First-principles data

* a free-standing (111) film of 5 cation layers cut from cubic P-43m ZrO2, with 2 H2O taken up on each face per 45 Å² cell: one-shot HSE06 on r2SCAN+rVV10 orbitals and geometries (remark: not checked against measurements; the film left that phase as it relaxed, and what it became depends on the search) excess energy per surface area (mean of both faces, relative to the crystal and free H2O at 0 K) 0.205 J/m², energy relative to the bulk monoclinic (P21/c) phase and free H2O at 0 K 184.2 meV per cation
* bare Cu(111), trichloro(cyclopentadienyl)hafnium adsorbed on a full inhibitor layer of aniline (bound by aniline → C6H6N* + ½ H2; 5.4 per nm²), 1.48 nm² cell: rev-vdW-DF2//r2SCAN+rVV10 (remark: not checked against measurements) molecular adsorption energy (negative if bound) -0.42 eV